First-principles data

* α-cristobalite SiO2(101) with 4.9 single silanols per nm², gain peak (mostly the O-C stretch of CH3 bonded to O) in the infrared difference spectrum (after less before, reacting groups only, field normal to the surface, 20 cm-1 line width) of the step O-Hf(OMe)3* + H2O → O-Hf(OH)(OMe)2* + MeOH (earlier: Hf(OMe)4 monomer binds at O-H and loses OMe as MeOH), 1.6 nm² cell: r2SCAN+rVV10 (remark: such values missed their lab check in r2SCAN+rVV10; the product may have lower forms) vibrational frequency in the harmonic approximation 1217 cm^-1
* hydroxylated monoclinic HfO2(-111), with 2.3 terminal OH and 2.3 bridging OH per nm², band of the bend of OH bonded to two Hf (the 4th highest in wavenumber of 4 such; one mode per cell) at the reacting site before the step O-H* + O-MoO2Cl* → (O)2MoO2* + HCl (earlier: MoO2Cl2 binds at O-H and loses Cl as HCl), 1.3 nm² cell: rev-vdW-DF2 (remark: such values missed their lab check in r2SCAN+rVV10; other bonds also changed, which the equation doesn't show; less sure, as it couples to atoms that were held) vibrational frequency in the harmonic approximation 596 cm^-1
* cubic Y₂O₃, Si_Y-N_O, charge +4, C1 symmetry, local vibrational mode: the highest of 6: PBEsol at r2SCAN's lattice (remark: its lab check passed, but had no case like this) vibrational frequency in the harmonic approximation 954 cm^-1
* amorphous InGaZnO₄ surface with 6.9 OH groups per nm², band of the bend of OH bonded to Ga and In (the highest in wavenumber of 4 such; one mode per cell) at the reacting site before the step O-H* + WF6 → O-WF5* + HF, 1.2 nm² per periodic cell: r2SCAN+rVV10 (remark: such values missed their lab check in r2SCAN+rVV10; one small patch, and a learned potential made the glass) vibrational frequency in the harmonic approximation 1052 cm^-1, harmonic band position after H → D exchange 778 cm^-1
* h-BN (space group P63/mmc), C on B's site next to a vacancy of B, at the measured lattice, charge 0, Cs symmetry, local vibrational mode: the only one, mainly a stretch of N-C: HSE06 (remark: may lie within the host's longitudinal optical band) vibrational frequency in the harmonic approximation 1599 cm^-1
* (0001) surface of β-Si₃N₄ bearing 6.0 NH₂ and 6.0 NH per square nanometer, band of the wag of CH2 bonded to C and N (mixed with the umbrella of CH3 bonded to C; one mode per cell) at the reacting site after the step N-Hf(NH2)(NEtMe)2* + NH3 → N-Hf(NH2)2(NEtMe)* + HNEtMe (earlier: Hf(NEtMe)4 binds at N-H and loses NEtMe as HNEtMe, then NH3 replaces the grafted group's NEtMe with NH2, releasing HNEtMe), 1.5 nm² per periodic cell: r2SCAN+rVV10 (remark: such values missed their lab check in r2SCAN+rVV10; the product may have lower forms) vibrational frequency in the harmonic approximation 1387 cm^-1
* rock-salt MgO, Ti_Mg-B_Mg, charge +3, Cs symmetry, local vibrational mode: the highest of 4: PBEsol at r2SCAN's lattice (remark: its lab check passed, but had no case like this) vibrational frequency in the harmonic approximation 1150 cm^-1
* dimerized Ge(100) slab (2×1 reconstruction, one terminal H per dimer atom), band of the antisymmetric deformation of CH3 bonded to C (2 modes per cell) at the reacting site after the step Ge-H* + Hf(NEtMe)4 → Ge-NEtMe* + HfH(NEtMe)3, 1.3 nm² per periodic cell: PBEsol (remark: the product may have lower forms) intensity-weighted band center in the harmonic approximation 1419 cm^-1